First-principles data

compound  symmetry  system  method  remark  result
CaRuPb2O6  R-3  uniaxial strain ε = +1.5% along [1-100]  PBEsol  -  N(E) within ~0.2 eV of E_F 0.377 states/eV per atom; spin polarization near the Fermi level 24.43 %; largest local magnetic moment (spin contribution) 0.843 μB; E_strain 1.031 meV atom⁻¹; longitudinal stress in uniaxial tension (+) or compression (−) 1.610 GPa
SrHfO3 (strontium hafnate)  Cmcm  uniaxial strain ε = +1% along [100]  HSE06  -  volume 21.0 A^3/atom
Ba4Cu2Au  P-1  ordered C2/m structure  PBEsol  -  volume 36.5 A^3/atom
Zr2CoGe2  C2/m  pressurized to 15 GPa  HSE06  -  calculated E_g 0.00 eV
BaLa2FeS5  I4/mcm  spins alternating (101) planes  r2SCAN  -  D_calc 4.813 g/cm3; mean distance to the closest neighbouring atom 2.607 angstrom
ordered Sn3.5Ge2.5Pb  Cm  -  AM05  -  N(E) within ~0.4 eV of E_F 0.116 states/eV per atom
CuSn2Sb3  Cm  -  r2SCAN  -  N(E) within ~0.4 eV of E_F 0.197 states/eV per atom
YSc3BN5  Imm2  -  r2SCAN  -  volume 11.8 A^3/atom
Ni3AgCu4  P2/m  -  PBEsol  -  D_calc 9.620 g/cm3; mean distance to the closest neighbouring atom 2.486 angstrom; length of lattice vector a 5.160 angstrom; unit cell dimension b 2.572 angstrom; c-axis length 6.999 angstrom; lattice angle β of the conventional cell 90.28 degrees
Co2Ir3Al4  Pmmm  on the lattice of Co2Cu3Al4  PBEsol  -  N(E) within ~0.2 eV of E_F 0.606 states/eV per atom; spin polarization near the Fermi level -54.98 %; largest local magnetic moment (spin contribution) 1.507 μB
TiCuGa2  Cmcm  keeping the ScCuGa2 lattice  PET-MAD-S 1.6 (machine-learned potential)  -  bulk modulus B 89 GPa
AlAsS2  P2/c  pressurized to 6 GPa  PBEsol  -  volume 17.8 A^3/atom
Sr4CaHg  P4/mmm  -  HSE06  -  heat of formation -0.18 eV/atom
Y2Ni4In3  P-3m1  -  r2SCAN+rVV10  -  N(E) within ~0.2 eV of E_F 0.598 states/eV per atom
Np (neptunium)  P4/nmm  -  PBEsol  without LO-TO splitting  ω_max(Γ) 152 cm^-1
Ba2CuO3  Immm  biaxial ε_∥ = +1.2%, (001) plane  SCAN  -  N(E) within ~0.2 eV of E_F 0.114 states/eV per atom; E_strain 1.806 meV atom⁻¹; average in-plane stress (tensile positive) 1.812 GPa
PbGe3O8  C2/m  -  PBEsol  -  heat of formation -1.51 eV/atom
TiSiO4 (titanium orthosilicate)  Pmmm  biaxial ε_∥ = -1%, (001) plane  mBJ  -  calculated min. direct gap 2.276 eV
InGa7Se5S3  P3m1  -4.5% biaxial strain in the (0001) plane  HSE06+D3  -  volume 22.8 A^3/atom
PbZnSSe  R-3m  -  PBEsol  -  calculated E_g 0.00 eV
C5BCl2MnO5  Fdd2  at 3 GPa  optB88-vdW  doubtful  orientationally averaged effective hole mass (harmonic average) 6.155 m0
Pd9Ni2Te  P4/mmm  -  SOGGA11  -  net magnetic moment μ 0.22 μB per atom
CsRbNaYCl6  F-43m  -  HSE06  -  calculated E_g 6.51 eV
IrCu4  Immm  -  PBEsol  -  calculated E_g 0.00 eV